Task: estimate the r²SCAN result for a substitutional vanadium impurity at the Cr site in BaCrO₄ [Pnma] (1 out of 8).
Answer: calculated gap between filled and empty levels 0.833 eV

Task: estimate the GGA-PBEsol result for N substituting for O in CdO [I4/mcm] (1 in 16).
Answer: calculated gap between filled and empty levels 0.000 eV